r²SCAN+rVV10 gives the Nb(110)/orthorhombic perovskite-type LaGaO3(010) interface (remark: the interface didn't stay intact) a film–substrate separation of 1.04 Å.
r²SCAN+rVV10 gives the Ir(001)/rhombohedral trifluoride-type AlF3(10−10) interface a film–substrate separation of 1.92 Å.
r²SCAN+rVV10 gives the Pb(001)/litharge-type SnO(001) interface a film–substrate separation of 3.43 Å.
r²SCAN+rVV10 gives the Ir(111)/SiO2(0001) (quartz type) interface a film–substrate separation of 3.23 Å.
r²SCAN+rVV10 predicts that 1L-PbI2/1L-MoO3 (remark: unreliable, as it has next to no gap) has an interfacial distance of 3.04 Å and an interface dipole (ID) of -0.358 eV.
r²SCAN+rVV10 predicts that single-layer GeSe in contact with Os(10-10) (remark: the sheet didn't stay whole) has a vertical separation d_z at the interface of 1.846 Å.
r²SCAN+rVV10 gives single-layer SnS in contact with Sc(0001) (remark: the sheet didn't stay whole) a vertical separation d_z at the interface of 1.652 Å.
r²SCAN+rVV10 gives the Ag(111)/BaO-terminated cubic perovskite-type BaTiO3(001) interface a film–substrate separation of 3.20 Å.
r²SCAN+rVV10 gives Sn(100) on Pb-ended PbTiO3(100) (tetragonal perovskite structure) a film–substrate separation of 3.01 Å.
r²SCAN+rVV10 predicts that the Al(111)/berlinite-type AlPO4(10−12) interface has a film–substrate separation of 2.20 Å.
r²SCAN+rVV10 predicts that Ag(111) on LiAlO2(100) (γ-LiAlO2 structure) has a film–substrate separation of 2.30 Å.
r²SCAN+rVV10 predicts that the Co(0001)/orthorhombic perovskite-type LaScO3(010) interface has a film–substrate separation of 1.55 Å.